Calculated properties

We ran DD-PBE0 on HSE06 geometries on Se$_\text{Si}$-V$_\text{Si}$ in silicon-I (charge -1, spin 1/2, about Cs symmetry, nucleus: Si with 4 Si at 2.36 Å, 4.08 Å from the atom with the most spin, mean of 2 alike) (remark: sensitive to the k-mesh) and found that its net unpaired spin inside the atomic Voronoi polyhedron is 0.017 electrons.
When a C atom (bonded to H and 2 C, and to Ru of the surface) of intact adsorbed hexafluoroacetylacetone (enol) on bare Ru(0001) (coverage 0.99 per nm²) is calculated with PBEsol ΔSCF on r2SCAN+rVV10 geometries (remark: its lab check passed, but had no case like this), the C 1s core-electron binding energy (CEBE) from E$_{F}$ on a scale anchored to one measured line is 284.47 eV.
When thiophene adsorbed on bare Cu2O(111) (coverage 0.81 per nm², intact) is calculated with r2SCAN+rVV10, the shortest C(adsorbate)-Cu(surface) bond length is 2.07 Å, the largest-magnitude change in C-C bond length on adsorption (signed) is 0.036 Å and the maximum adsorption-induced S–C bond length change is 0.023 Å.
When the H adatom on the (111) surface of Cu (copper) in Fm$\bar{3}$m (unreconstructed, with the A step (close-packed, with a square microfacet), on the vicinal (557) surface with terraces 12.4 Å wide, one H per 7.6 Å of step, with H at the step, bonded to 2 Cu of the step's edge and 2 Cu of the step's foot) is calculated with PBEsol (remark: not checked against measurements; on a coarse k-mesh; may be a saddle), the energy above the most favorable binding site at the step is 0.22 eV.
When the reaction Ni* + HCOOH(g) → Ni(HCOO)* + H* (on O) at a top Ni atom (originally bonded to 5 O) on unpassivated NiO(100) surface (1.38 nm² cell) is calculated with rev-vdW-DF2//r2SCAN+rVV10 (remark: not checked against measurements), the ligand uptake energy (negative = exothermic) is -1.30 eV.
When interfacial C in the Mo(110)/Ta-TaN(0001) coincidence interface (Ta-terminated TaN, WC structure type) (one solute atom per 1.05 nm², matched at 15:14 surface cells, rotated by 0.4°, TaN strained by 1.4% and -0.7%) is calculated with r2SCAN (remark: this method missed its lab check; an idealized interface, with no sites tried inside the TaN; the host has moments that may be an artifact), the change in Griffith work of interfacial separation per solute atom (Rice-Wang, negative if embrittling), solute on the molybdenum fracture surface is 0.62 eV and the segregation-induced change in ideal work of fracture per unit area, solute ending up on the Mo fracture surface is 0.09 J m-2.
When an In atom (bonded to 6 O at 2.17 to 2.28 Å) in In-Zn-O in the amorphous phase (In:Zn at. ratio 1:1) (defect-free, quenched sample 2) is calculated with r2SCAN (remark: such values missed their lab check, which had only other elements; a learned potential made the glass), the ¹¹⁵In C_Q is -141 MHz and the quadrupole asymmetry parameter η is 0.56.
We ran r2SCAN ΔSCF on r2SCAN+rVV10 geometries on a Hf atom (in Cl2H3HfN2; bonded to 2 N and 2 Cl, and to 4 N of the surface) of the adsorbed product of the step N-HfCl3* + N2H4 → N-HfCl2(NHNH2)* + HCl (earlier: HfCl4 binds at N-H and loses Cl as HCl) on β-Si$_{3}$N$_{4}$ (0001) with surface densities of 6.0 nm⁻² for NH$_{2}$ and 6.0 nm⁻² for NH (coverage 0.67 per nm²) (remark: its lab check passed, but had no case like this; its calibration, in a metal, may not carry over; the product may have lower forms; less sure for a transition metal in a compound) and found that its Hf 4f7/2 XPS binding energy referred to the vacuum level of the surface before adsorption and calibrated to a single measured peak is 19.99 eV.